DyCu4Al8 in I4/mmm, face: (0 0 1) / a learned potential, on slabs that it relaxed and DFT didn't / mean surface energy γ of the equilibrium morphology (slabs relaxed by ML force field, not by DFT) 1.38 J/m² / Wulff area fraction of the main facet family from slabs relaxed with a machine-learning potential but not with DFT 30 % / flatness of the Wulff polyhedron based on surface slabs relaxed only with a machine-learned force field 1 / Wulff shape elongation (MLIP-relaxed slabs, no DFT relaxation) 1.03 / Wulff shape sphericity (MLIP-relaxed slabs, no DFT relaxation) 0.96 / Wulff area fraction of {001} from slabs relaxed with a machine-learned potential and not with DFT 2 %
Ba2 O6 Th1 Zr1 in P2_1/c, no. 14 / HSE06 / theoretical direct gap E_g^dir 5.47 eV / theoretical E_g^SOC 5.21 eV / D_calc 7.02 g/cc / E_compound − E_competing phases 37 meV atom⁻¹
Au1 Co2 Se4 in Fd-3m, no. 227 / r2SCAN+rVV10 (remark: with most of the surface rearranged) / ⟨γ⟩_Wulff 0.92 J/m² / flatness of the equilibrium crystal habit 1 / elongation of the equilibrium crystal habit 1 / particle sphericity from the Wulff construction 0.96 / formation energy of a 5-nanometer particle -0.140 eV atom⁻¹
Li2 O5 Si1 V1 in P4/nmm, no. 129 / r2SCAN / magnetization M 0.0 μB per atom
Mg24 O32 Ru1 Zn7 in Pm-3m, no. 221 / r2SCAN / bulk modulus 175 GPa
Mg6 O8 V1 in I4/mmm, no. 139 / r2SCAN+U / D_calc 3.64 g/cc / E_compound − E_competing phases 25 meV atom⁻¹
Cd1 Mn1 Pt1 (110) surface in Imm2, no. 44 / r2SCAN / surface energy γ 1.1 J/m²
MgNiW4N8 in P2/m / r2SCAN / average volume per atom 11 A^3/atom